{"formula": "cubic iridium (Ir)", "sg": "Fm-3m", "case": "Co solute atom at the (111) surface, unreconstructed, with the B step (close-packed, with a triangular microfacet), on the vicinal (332) surface with terraces 12.5 Å wide, one Co per 8.1 Å of step, with Co in place of a step-edge Ir atom", "xc": "r2SCAN+rVV10 on rescaled PBEsol geometries", "Co magnetic moment [Bohr magnetons]": 2.1}